Simulation summary

At the LDA level, neutral Pᵢ in Y₃PS₂ (space group P3̄m1, trigonal) (calculated in a cell of 24 atoms) shows a density of states within about 0.4 eV of the Fermi level of 0.270 states/eV per atom.

At the PBEsol level, Y3AuZn2AlGa2 (space group Amm2) shows a density of states within about 0.4 eV of the Fermi level of 0.474 states/eV per atom and an energy of mixing from Y3AuZn2Al3 and Y3AuZn2Ga3 in the P-62m structure of -3.556 meV/atom.

According to HSE06, PdAu₂In (space group P4/mmm, tetragonal) has a density of states within about 0.4 eV of the Fermi level of 0.338 states/eV per atom.

According to WC, a neutral Se vacancy (site 1 of 2) in In4SbSe3 (space group I4/mmm) (32-atom cell) has a density of states within about 0.4 eV of the Fermi level of 0.312 states/eV per atom.

According to AM05, neutral Al_Zr (next to 8 In and 4 Zr) in Zr₃In₂Al (space group P4/mmm, tetragonal) (calculated in a cell of 24 atoms) has a density of states within about 0.4 eV of the Fermi level of 0.638 states/eV per atom.

At the HSE06 level, neutral V_Zr in Zr₃RhCu₂Al₃ (space group P31m, trigonal) (calculated in a cell of 27 atoms) shows a density of states within about 0.4 eV of the Fermi level of 0.554 states/eV per atom.

At the r2SCAN+SOC level, neutral V_C (next to 1 Mo, 3 Ti and 2 W) in WTi₃Mo₂C₆ (space group C2/m, monoclinic) (calculated in a cell of 36 atoms) shows a density of states within about 0.4 eV of the Fermi level of 0.353 states/eV per atom.

At the PBEsol level, MnPdPt₄ (space group C2/m, monoclinic) (remark: not the ground state) shows a density of states within about 0.4 eV of the Fermi level of 1.161 states/eV per atom, a spin polarisation near the Fermi level of 22.10 %, a shear modulus (Hill average) of 76.84 GPa, a Young's modulus (Hill average) of 208.2 GPa, a highest zone-centre vibration of the computed cell of 218.2 cm⁻¹ and a largest spin moment on one atom of 3.698 μB.

At the r2SCAN+D3(BJ) level, a neutral O interstitial in Y3Ir2Ga9 (space group C2/m) (28-atom cell) shows a density of states within about 0.4 eV of the Fermi level of 0.245 states/eV per atom.

At the HSE06 level, a sheet of HfVS2Se2 shows a density of states within about 0.4 eV of the Fermi level of 0.084 states/eV per atom, a spin polarisation near the Fermi level of 34.87 % and a largest spin moment on one atom of 1.320 μB.

According to PBEsol, RuPtNi2Al4 (space group P4/mmm) has a density of states within about 0.4 eV of the Fermi level of 0.389 states/eV per atom.

According to LDA, I_Se (site 5 of 5) in ZrPt₃Se₅Te₃ (space group P3m1, trigonal) (1 of 15 replaced) has a density of states within about 0.4 eV of the Fermi level of 0.379 states/eV per atom.